DFT results

Q: What does r²SCAN give for Li2MnPuSe4 (No. 10)?
A: The Mn spin moment magnitude (with SOC) is 4.38 μ_B, the Pu spin moment magnitude (with SOC) is 4.12 μ_B and the total spin magnetic moment with spin-orbit coupling is 8.86 μB per formula unit.

Task: estimate the r²SCAN+rVV10 result for Tl2MnU2Se6 (C2/m).
Answer: Mn spin moment magnitude (with SOC) 4.41 μ_B, U spin moment magnitude (with SOC) 1.92 μ_B and total spin magnetic moment with spin-orbit coupling 8.77 μB per formula unit

Task: estimate the r²SCAN+rVV10 result for CeYTe6 (No. 38).
Answer: Ce spin moment magnitude (with SOC) 0.90 μ_B and total spin magnetic moment with spin-orbit coupling 0.88 μB per formula unit

Q: What does r²SCAN+rVV10 give for Rb2PuBr2Cl4 (C2/m)?
A: The Pu spin moment magnitude (with SOC) is 3.68 μ_B.

Q: What does r²SCAN give for HfFe2Pd9 (No. 123)?
A: The Fe spin moment magnitude (with SOC) is 3.62 μ_B and the total spin magnetic moment with spin-orbit coupling is 8.97 μB per formula unit.

Q: What does r²SCAN give for CoSn4 (No. 123)?
A: The Co spin moment magnitude (with SOC) is 0.91 μ_B.

Task: estimate the r²SCAN+U result for FrNi(SeO4)2 (No. 2).
Answer: Ni spin moment magnitude (with SOC) 1.11 μ_B

Task: estimate the r²SCAN+rVV10 result for In2UI8 (No. 12).
Answer: U spin moment magnitude (with SOC) 1.98 μ_B

Task: estimate the r²SCAN result for Ra2PtCmO6 (No. 225).
Answer: Pt spin moment magnitude (with SOC) 0.13 μ_B, size of the spin moment μS per curium atom with spin-orbit interaction included 5.79 μ_B and total spin magnetic moment with spin-orbit coupling 5.94 μB per formula unit

Q: What does r²SCAN give for LiCa3OsO6 (R-3c)?
A: The Os spin moment magnitude (with SOC) is 1.27 μ_B.

Task: estimate the r²SCAN result for Li2YNpF8 (No. 82).
Answer: Np spin moment magnitude (with SOC) 3.36 μ_B and total spin magnetic moment with spin-orbit coupling 3.88 μB per formula unit

Q: What does r²SCAN give for YSc2HfS6 (No. 146)?
A: The Sc spin moment magnitude (with SOC) is 0.15 μ_B and the total spin magnetic moment with spin-orbit coupling is 0.91 μB per formula unit.